crystal & case & functional & remark & result \\
\hline
ZnO (P63mc) at a doping level of 2.6×10²¹ cm⁻³ (6.25% substitution of Zn by Sr) & periodic array of neutral dopants, at the undoped r2SCAN lattice, no spin-orbit coupling & LAK on r²SCAN geometries & not checked against measurements & free-carrier-to-dopant ratio n_free/N_dop (carriers in host bands) 0.00 \\
InGaZnO4 (R3m) with Sb on 4% of the Ga sites (4.9×10²⁰ cm⁻³) & crystal with Ga and Zn in separate layers, periodic array of neutral dopants, at the undoped r2SCAN lattice, no spin-orbit coupling & r²SCAN & not checked against measurements; one dopant per cell can't show mixed charge states & free-carrier-to-dopant ratio n_free/N_dop (carriers in host bands) 0.00 \\
N-doped Si3Ge (P-4m2, 6.25% of Ge sites substituted, 7.5×10²⁰ cm⁻³) & ordered alloy, periodic array of neutral dopants, at the undoped r2SCAN lattice, site symmetry m, no spin-orbit coupling & HSE06 on r²SCAN geometries & not checked against measurements; another form is close in energy, and other methods may prefer it; one dopant per cell can't show mixed charge states & free-carrier-to-dopant ratio n_free/N_dop (carriers in host bands) 0.00 \\
ZnO (P63mc) at a doping level of 2.6×10²¹ cm⁻³ (6.25% substitution of Zn by Mg) & periodic array of neutral dopants, at the undoped r2SCAN lattice, no spin-orbit coupling & HSE06 on r²SCAN geometries & not checked against measurements & free-carrier-to-dopant ratio n_free/N_dop (carriers in host bands) 0.00; calculated band gap of the pristine host 2.514 eV; calculated occupied–unoccupied gap of the doped cell on the sampled k-grid 2.645 eV \\
R3m InGaZnO4 with 25% of the In atoms replaced by Lu (3.1×10²¹ cm⁻³) & crystal with Ga and Zn in separate layers, periodic array of neutral dopants, at the undoped r2SCAN lattice, no spin-orbit coupling & HSE06 on r²SCAN geometries & not checked against measurements & free-carrier-to-dopant ratio n_free/N_dop (carriers in host bands) 0.00; calculated band gap of the pristine host 2.996 eV; calculated occupied–unoccupied gap of the doped cell on the sampled k-grid 3.281 eV \\
Al-doped β-Ga2O3 (C2/m, 4.17% of Ga sites substituted, 1.6×10²¹ cm⁻³) & periodic array of neutral dopants, site beside 6 O, at the undoped r2SCAN lattice, site symmetry m, no spin-orbit coupling & TASK on r²SCAN geometries & not checked against measurements; another form is close in energy, and other methods may prefer it & free-carrier-to-dopant ratio n_free/N_dop (carriers in host bands) 0.00 \\
4H polytype of SiC (P6₃mc) in which germanium occupies 1.56% of the carbon sites (7.6×10²⁰ dopants per cm³) & periodic array of neutral dopants, site beside 4 Si (quasi-cubic), at the undoped r2SCAN lattice, site symmetry 3m, no spin-orbit coupling & r²SCAN & not checked against measurements; another form is close in energy, and other methods may prefer it & free-carrier-to-dopant ratio n_free/N_dop (carriers in host bands) 0.00 \\
4H-SiC (P63mc) doped with tellurium to 1.3×10²¹ cm⁻³ (2.78% of the silicon sites) & periodic array of neutral dopants, site beside 4 C (quasi-cubic), at the undoped r2SCAN lattice, site symmetry m, no spin-orbit coupling & r²SCAN & not checked against measurements; another form is close in energy, and other methods may prefer it; one dopant per cell can't show mixed charge states & free-carrier-to-dopant ratio n_free/N_dop (carriers in host bands) 0.00 \\